First-principles data

According to DD-PBE0 on HSE06 geometries, a defect pair of N incorporated on the O sublattice and Na incorporated on the Mg sublattice (NO–NaMg) in rock-salt magnesium monoxide (charge +3, spin 1/2, about C1 symmetry, nucleus: Mg with 5 O at 1.87 to 2.47 Å and 1 N at 1.96 Å, 1.96 Å from the atom with the most spin) has a ²⁵Mg nuclear quadrupole coupling constant of 14.0 MHz and a spin density integrated over the atom's Voronoi cell of 0.022 electrons.